Simulation summary

TiC (space group Fm-3m), Cd migration by the vacancy mechanism, on Ti's site, paired with a vacancy of Ti
functional: RPBE on r2SCAN geometries
remark: not checked against measurements; a lower path may be missing; activation energies built on it missed their lab check
migration barrier (in all three dimensions): 4.55 eV
top of the highest hop in which the guest moves (above the lowest guest-vacancy pair): 4.46 eV

adsorbate-free Ir(111) surface, ordered monolayer of the alcohol C12H26O (R-OH → RO* + ½ H2, R = dodecyl), surface density 5.24 molecules per nm², 1 in each cell
functional: r2SCAN+rVV10 on rev-vdW-DF2 geometries
remark: not checked against measurements; a thicker slab probably binds a little more strongly
reaction energy per molecule (from the uncoated surface and the gas, negative if favourable): -0.89 eV

(Mg, Mo) co-doped layered hexagonal AlN with 6.25% Mg and 2.08% Mo on the cation sites, layers held flat, relaxed lattice parameters and positions (zero stress), one Al44Mg3MoN48 SQS, no configurational averaging
functional: GGA-PBEsol
remark: not checked against measurements
energy relative to the wurtzite phase: 139.7 meV per formula unit

c-BN, Au diffusing interstitially, path: the lowest for long-range travel, charge -1
functional: HSE
remark: not checked against measurements
lowest principal value of the saddle's elastic dipole less the ground state's orientation average (positive if it expands the crystal): -11.6 eV
middle principal value of the saddle's elastic dipole less the ground state's orientation average (positive if it expands the crystal): 2.5 eV
highest principal value of the saddle's elastic dipole less the ground state's orientation average (positive if it expands the crystal): 27.0 eV

gaseous AlF3(NHMe2), name: (dimethylamine)trifluoroaluminium
functional: binary-encounter-Bethe (BEB) theory on G0W0 levels//ωB97X-D3(BJ)
remark: this method missed its lab check
peak total electron-impact ionization cross section: 13.4 Å²

vacuum-separated HfO2 (010) slab containing 6 cation planes and constructed from the non-centrosymmetric orthorhombic structure (space group Pca2_1), polar axis [001], NH3-covered surfaces (2 NH3/26 Å² each)
functional: one-shot HSE06 on r2SCAN+rVV10 orbitals and geometries
remark: not checked against measurements; sensitive to the arrangement of H; the k-mesh can miss a band edge
electron affinity (from the bulk band edge, mean of both faces): -1.00 eV

gas-phase ligand-exchange reaction HfH3I + SiH4 → HfH4 + SiH3I
functional: collision-limit rate theory on ωB97M-V//ωB97X-D3(BJ)
remark: not checked against measurements; no saddle was found, and the real rate may be far lower
log10 of an upper bound on the reaction probability per collision (100 °C, high-pressure limit): -17.8
log10 of an upper bound on the reaction probability per collision (200 °C, high-pressure limit): -14.1
log10 of an upper bound on the reaction probability per collision (300 °C, high-pressure limit): -11.7
log10 of an upper bound on the reaction probability per collision (400 °C, high-pressure limit): -10.0

amorphous In-Ga-Zn oxide (In:Ga:Zn = 5:1:3), Zn atom (bonded to 5 O; to 4 O without the defect; 2.39 Å from the defect) at interstitial H (charge -1; as a hydroxyl; nearest metals Zn at 2.3 Å, Zn at 2.4 Å, In at 2.5 Å, Zn at 2.7 Å and Ga at 2.8 Å)
functional: HSE06 on r2SCAN geometries
remark: such values missed their lab check; a learned potential made the glass; the structure isn't a minimum in HSE06; it may ionize in a larger cell; metals trap two of the electrons, and in HSE06 such forms are almost never as stable as charge +1; includes a lasting rearrangement of the glass; the sign means little, as η is near 1
quadrupole coupling C_Q of ⁶⁷Zn: -14.8 MHz